Simulation summary

## In$_{2}$AlGaO$_{6}$ [Cm]
r²SCAN results
remark: doubtful: it includes the strain energy of another functional's geometry
mixing energy relative to InAlO$_{3}$ and InGaO$_{3}$ in the Cmc21 structure: 2.487 meV per atom